First-principles data

formula, space group, case, method, remark, result
H2CdGeO4, No. 6, "+1% biaxial strain in the (001) plane, other dimensions held", DFT-PBEsol, doubtful, shortest bond length from Cd to its first coordination sphere 2.221 Å
Cd2ZnCl6, No. 12, -, PBE+D3(BJ), -, shortest bond length from Cd to its first coordination sphere 2.630 Å; maximum distance from Cd to its first-shell neighbors 2.664 Å
Cd3S2Se, No. 10, -, DFT-PBEsol, -, shortest bond length from Cd to its first coordination sphere 2.689 Å; maximum distance from Cd to its first-shell neighbors 2.801 Å
Cd2Bi2S4IBr, Cm, -, DFT (r2SCAN), -, shortest bond length from Cd to its first coordination sphere 2.615 Å; maximum distance from Cd to its first-shell neighbors 2.955 Å